First-principles data

Compound & Symmetry & Case & Functional & Average outward breathing displacement of the defect's nearest neighbours [Å] & Maximum host-atom displacement Δr_max [Å] \\
\hline
Mo2SSe2Te & P-6m2 & neutral S vacancy, 36-atom cell & r²SCAN+rVV10 & 0.185 & 0.399 \\
tetragonal CsCoC4O4 & I-4, tetragonal & neutral vacancy on the C sublattice, periodic cell with 40 atoms & HSE06 hybrid DFT & -0.722 & 1.355 \\
cubic RaHfO3 (radium hafnium oxide) & Pm-3m, cubic & neutral Ra antisite on the Hf site, periodic cell with 35 atoms & r2SCAN meta-GGA & 0.245 & 0.260 \\
In3GaP4 & P-4m2 & neutral P vacancy (next to 2 Ga and 2 In), 32-atom cell & r2SCAN meta-GGA & -0.144 & 0.343 \\